Calculated properties

With rMS-RPBEl, we obtain for a (001) film of Nb (about 14 Å thick, with Mo for the outermost Nb) an electron work function of 4.21 eV. Calculations on a (1 0 0) slab of Zr-Ni-Cu compound ZrNi2Cu (space group I4/mmm, #139) (thickness t = 7.6 Å) with PBEsol yield an electron work function of 4.11 eV. With HSE06, we obtain for AuGeP2(1 1 0) (space group I-42d, #122) (thickness t = 9.8 Å) an electron work function of 5.22 eV. Calculations on a (1 1 0) slab of WRu3CoSi5 (tungsten ruthenium cobalt silicide) (space group P4mm, #99) (thickness t = 6.2 Å) with HSE06 (remark: doubtful: the k-mesh, or the interpolation on it, may be too coarse) yield an electron work function of 4.88 eV. With HISS+SOC, we obtain for a (1 0 0) slab of Ti-Rh compound TiRh2 (space group Cmmm, #65) (thickness t = 7.6 Å) an electron work function of 4.45 eV. With vdW-DF2, we obtain for a thin film exposing the (11-20) face of Mg2Pd3Sb (magnesium palladium antimonide) (thickness: approx. 9 Å, indexing: ordered cell, substitution: Ca for outermost Mg) an electron work function of 3.28 eV. Calculations on a (1 1 0) slab of Ba-La compound BaLa3 (space group P4/mmm, #123) (thickness t = 10.5 Å) with r2SCAN+SOC yield an electron work function of 2.44 eV. Calculations on a (10-10) slab of WTiC2 (tungsten titanium carbide) (space group P31m, #157) (thickness t = 14.8 Å) with TM yield an electron work function of 5.01 eV.